Calculated properties

TaW3S8 [Cm, monoclinic], nanosheet, 1 layer | PBE+D3(BJ) | cleavage energy 0.59 J/m²
Ru2CoNi [Pmmm, orthorhombic], (110) facet, 6.3 Å film | SevenNet-l3i5 (machine-learned potential) | surface energy 2.33 J/m²
InAlNSb [P3m1, trigonal], neutral nitrogen vacancy defect (VN), 36-atom cell, from the pure elements | PBEsol | formation energy 0.20 eV
FeRu3 [Pm-3m, cubic] | PBEsol | formation energy 0.13 eV per atom
PtSb2 [P-3m1, trigonal], (10-10) facet, 10.4 Å film | PBE+D3(BJ)-ATM+SOC | work function 4.46 eV
Cs2MgCdBr6 [P-3m1, trigonal], (10-10) facet, 6.6 Å film | LDA (remark: doubtful: it includes the strain energy of another functional's geometry) | surface energy 0.15 J/m²
InGa3P2As2 [Cm, monoclinic], (010) facet, 10.0 Å film | HSE06@PBE | electron affinity 3.98 eV
HgZnSeTe [P3m1, trigonal], neutral selenium vacancy defect (VSe), 36-atom cell, from the pure elements | MACE-MPA-0 (machine-learned potential) | formation energy 1.70 eV
ordered Sc0.5In0.5N [R-3m, rhombohedral], (11-20) facet, 4.9 Å film | PET-MAD-S 1.6 (machine-learned potential) | surface energy 2.54 J/m²
zinc-blende GaP [F-43m] | PBE | lattice constant a 5.506 Å | density 4.007 g/cm³ | mean distance to the nearest neighbour 2.384 Å | shortest distance between two atoms 2.384 Å [experiment: a = 5.451 Å (zincblende, 300 K), density = 4.138 g/cm³ (cubic, 300 K)]
CrSb2 [Pnnm], (001) surface, 7.8 Å film | PBEsol (remark: not the ground state) | work function 4.33 eV
beta-Ge3N4, carbon replacing nitrogen (CN) (site 1 of 2), 1 in 16 | HSE06@PBE | computed gap between filled and empty levels 1.800 eV | net spin moment of the cell 1 μB | largest spin moment on one atom 0.244 μB
Hf2SSe2Te [Pm, monoclinic] | r²SCAN+rVV10 | formation energy -1.48 eV per atom
SiO2, (001) film, about 9 Å thick, with Se for the outermost O | LDA | ionization potential 6.65 eV
chalcopyrite CdGeAs2 [I-42d, tetragonal], (110) facet, 8.4 Å film | MS2 (remark: doubtful: it includes the strain energy of another functional's geometry) | surface energy 0.55 J/m²
CoCuAl [F-43m, cubic], (110) facet, 9.8 Å film | PBEsol | net magnetic moment 0.30 μB per atom
ordered InP0.5As0.5 [R3m, rhombohedral], cadmium replacing indium (CdIn) (next to 3 As and 1 P), under +3% of biaxial strain in the (0001) plane ({111} on the underlying cubic axes), 1 in 14 | PET-MAD-S 1.6 (machine-learned potential) | substitution energy 0.82 eV
ordered Hf0.75Zr0.25O2 [Amm2, orthorhombic], neutral oxygen vacancy defect (VO) (site 2 of 6), 24-atom cell | PBE | computed widest gap near the Fermi level 2.708 eV | computed gap between filled and empty levels 1.157 eV
ordered Sn0.5Ge0.5S2 [P3m1, trigonal], neutral tin vacancy defect (VSn), 24-atom cell, from the pure elements | PBE+D3(BJ) | formation energy 3.42 eV
Si, substitutional phosphorus (PSi), 1.85% P | r2SCAN | lattice constant a 5.437 Å | mean distance from the doped site to its 4 nearest neighbours 2.355 Å | change in volume per atom -0.408 %
HfTa3O8 [C2/m] | PBEsol | density 9.889 g/cm³ | mean distance to the nearest neighbour 2.027 Å | lattice constant a 9.802 Å | lattice constant b 5.972 Å | lattice constant c 4.873 Å | β of the conventional cell 90.58 °
BaSrCaReS6 [I-4, tetragonal] | PBEsol (remark: doubtful: the average over energy may be far from the value at the Fermi level itself, and can even change the other way) | density of states within about 0.4 eV of the Fermi level 0.485 states/eV per atom
In3Sn2 [C2/m], (110) surface, 13.8 Å film | PBE | mean distance to the nearest neighbour 3.079 Å | distance between the film's outermost nuclei 10.90 Å | shortest distance between two atoms 3.057 Å
ordered Ti0.5Zr0.5O2 [I41/a, tetragonal] | PBEsol | volume 10.6 Å³ per atom